Simulation summary

## FeCo₂In₄ (I4/mmm)
MACE-MPA-0 (machine-learned potential) results
formation energy: 0.15 eV/atom

## Sr7CaAs4 (R3m)
HSE results
formation energy: -0.98 eV/atom

## TaHfSi₂P₂ (P4mm)
r²SCAN results
formation energy: -0.74 eV/atom

## CaLa₂GeN (P4/mmm)
GGA-PBEsol results
formation energy: -0.96 eV/atom

## Mg₃Zn₃S₂Te₄ (Cm)
GGA-PBEsol results
formation energy: -0.72 eV/atom

## AuRhS2 (R-3m)
r2SCAN-L results
formation energy: -0.49 eV/atom

## In3GaAl2N6 (P3m1)
vdW-DF-C09 results
remark: doubtful: it includes the strain energy of another functional's geometry
formation energy: -0.71 eV/atom

## B7N2P4As (R3m)
AM05 results
remark: doubtful: it includes the strain energy of another functional's geometry
formation energy: -0.26 eV/atom

## BiInSb₂S₆ (R3m)
optB88-vdW results
remark: doubtful: it includes the strain energy of another functional's geometry
formation energy: -0.48 eV/atom

## K₃AuS₂ (R-3c)
GGA-PBEsol results
formation energy: -0.97 eV/atom

## Cs2Mg2AsSb (P4mm)
N12 results
formation energy: -0.44 eV/atom

## Ti4C2SbP (P-6m2)
r²SCAN results
formation energy: -0.99 eV/atom

## Cu₂HfSe₃ (C2/m)
MS-PBEl results
remark: doubtful: it includes the strain energy of another functional's geometry
formation energy: -0.71 eV/atom

## BaMgPH (P3m1)
GGA-PBEsol results
formation energy: -0.84 eV/atom

## Rh₂Ir (Immm)
r²SCAN results
formation energy: -0.03 eV/atom

## Fe₂Ni (Fd-3m)
r²SCAN results
remark: doubtful
formation energy: 0.23 eV/atom

## SiP (R3m)
PET-OMat-S (machine-learned potential) results
remark: doubtful: it includes the strain energy of another functional's geometry
formation energy: -0.15 eV/atom
expt.: SiP (Cmc21): formation enthalpy -61.9 kJ/mol (298 K)

## NbMn₄Al (F-43m)
LDA results
remark: doubtful
formation energy: -0.24 eV/atom

## ordered LiMg₀.₅Cd₀.₅As (P-4m2)
MACE-MPA-0 (machine-learned potential) results
formation energy: -0.61 eV/atom

## Ni₂Al (Fd-3m)
r²SCAN results
formation energy: -0.26 eV/atom

## TiCu2Ga (Fm-3m)
GGA-PBEsol results
formation energy: -0.28 eV/atom

## BaIn₂ (P6/mmm)
MS-B86bl results
formation energy: -0.50 eV/atom

## Ti₃GaC₂ MAX phase
WC results
formation energy: -0.90 eV/atom

## Rh₂ZnGe (P4/mmm)
LDA results
formation energy: -0.50 eV/atom

## VGeAs (I4mm)
TM results
remark: doubtful: the cell isn't fully relaxed
formation energy: -0.36 eV/atom

## MgCd2Zn3Te6 (Pmm2)
LDA results
remark: doubtful: it includes the strain energy of another functional's geometry
formation energy: -0.33 eV/atom

## InAl₂S₃ (C2/m)
r2SCAN+D4 results
remark: doubtful: it includes the strain energy of another functional's geometry
formation energy: -0.91 eV/atom

## Ba₃ZnO (Pm-3m)
r²SCAN results
formation energy: -1.13 eV/atom

## CaHfF₆ (Fm-3m)
LDA results
formation energy: -4.05 eV/atom

## Pt₂CdAl (P4/mmm)
GGA-PBEsol results
formation energy: -0.74 eV/atom

## Zr₄InB₂S (P-6m2)
HSE results
remark: doubtful: it includes the strain energy of another functional's geometry
formation energy: -0.96 eV/atom

## ZrPbO₄ (Cmmm)
GGA-PBEsol results
formation energy: -2.18 eV/atom